Calculated properties

LDA (VWN) gives the (110) surface plane of CuAu-type NiPt (thickness t = 7.7 Å) a density of states within about 0.2 eV of the Fermi energy of 1.770 states/eV per atom, an electron spin polarization in an energy window around E_F of -46.66 % and a maximum atom-resolved spin moment of 0.743 Bohr magnetons. PW91 predicts that Cu3Ti-type Cu3Sn has a density of states within about 0.2 eV of the Fermi energy of 0.258 states/eV per atom. GGA-PBE gives the (100) surface plane of tetragonal CaMnFeP2 in I-4m2, tetragonal (thickness t = 7.6 Å) (remark: doubtful) a density of states within about 0.2 eV of the Fermi energy of 1.105 states/eV per atom. BLYP predicts that the (110) surface plane of cubic CdO in Fm-3m, cubic (thickness t = 9.9 Å) has a density of states within about 0.2 eV of the Fermi energy of 0.178 states/eV per atom. LDA predicts that tetragonal HfZrZn in I4mm, tetragonal has a density of states within about 0.2 eV of the Fermi energy of 0.965 states/eV per atom and an average v_F of 3.425 10⁵ m/s. r²SCAN predicts that the (11-20) surface plane of trigonal AuNiPdSn in P3m1, trigonal (thickness t = 8.0 Å) (remark: doubtful) has a density of states within about 0.2 eV of the Fermi energy of 0.492 states/eV per atom. LDA predicts that the (001) surface plane of orthorhombic MoFe2B4 in Immm, orthorhombic (thickness t = 12.5 Å) has a density of states within about 0.2 eV of the Fermi energy of 0.579 states/eV per atom, an electron spin polarization in an energy window around E_F of -46.42 % and a maximum atom-resolved spin moment of 1.532 Bohr magnetons. vdW-DF2 gives the (100) surface plane of C38-type MnAlGe (thickness t = 9.7 Å) a density of states within about 0.2 eV of the Fermi energy of 0.523 states/eV per atom, an electron spin polarization in an energy window around E_F of -9.24 % and a maximum atom-resolved spin moment of 2.897 Bohr magnetons. LDA predicts that C40 NbSi2 has a density of states within about 0.2 eV of the Fermi energy of 0.368 states/eV per atom. PBE+D3 predicts that tetragonal In2GaNSb2 in I-4m2, tetragonal has a density of states within about 0.2 eV of the Fermi energy of 0.338 states/eV per atom. GGA-PBEsol predicts that the (101) surface plane of tetragonal CuO in P42/mmc, tetragonal (thickness t = 7.7 Å) (remark: doubtful: the k-mesh, or the interpolation on it, may be too coarse) has a density of states within about 0.2 eV of the Fermi energy of 0.701 states/eV per atom. GGA-PBE predicts that a (111) film of ZrIr3 (about 9 Å thick) has a density of states within about 0.2 eV of the Fermi energy of 1.125 states/eV per atom. LDA predicts that trigonal SnSi2Ge3 in P3m1, trigonal (remark: doubtful) has a density of states within about 0.2 eV of the Fermi energy of 0.039 states/eV per atom. GGA-PBE predicts that the (11-20) surface of TaNbN2 in P-6m2 (7.3 Å film) has a density of states within about 0.2 eV of the Fermi energy of 0.485 states/eV per atom. GGA-PBE predicts that the (001) surface plane of rock-salt LaP in Fm-3m, cubic (thickness t = 15.1 Å) (remark: doubtful) has a density of states within about 0.2 eV of the Fermi energy of 0.053 states/eV per atom. GGA-PBEsol predicts that cubic LiAg2Ga in Fm-3m, cubic has a density of states within about 0.2 eV of the Fermi energy of 0.267 states/eV per atom and an average v_F of 12.35 10⁵ m/s.